[r²SCAN] a-InGaZnO4, O atom (bonded to 1 In, 1 Ga and 1 Zn; 3.15 Å from the defect) at an O vacancy holding one H (charge +1; as H on metal; the missing O was bonded to 2 In and 2 Zn; nearest metals Zn at 1.9 Å, In at 2.0 Å, In at 2.4 Å, Zn at 2.5 Å and Zn at 3.8 Å) (remark: such values missed their lab check; a learned potential made the glass): ¹⁷O QCC (C_Q) = 5.03 MHz, quadrupolar asymmetry parameter η_Q = 0.76